Formula, Symmetry, System, Functional, Result
LaLuGeI2, -, 2D sheet, HSE06@PBE, calculated band gap 0.6 eV
Hf2Ta3N5, R-3m, -, PET-OMat-S (machine-learned potential), volume 11 Å³ per atom
Fe2PtPdNi4, Pmmm, -, DFT-r2SCAN, density of states within about 0.2 eV of the Fermi energy 0.599 states/eV per atom; spin polarisation near the Fermi level -57.16 %; largest local magnetic moment (spin contribution) 3.282 μ_B
ordered Sn0.125Si0.875, Cm, -, DFT-PBEsol, average Sn-site bond length (4 nearest neighbors) 2.524 angstrom